First-principles data

At the r2SCAN+rVV10 level, OsNa2Br6 (space group P2_1/c, No. 14) shows a CBM effective mass of 23.00 m0.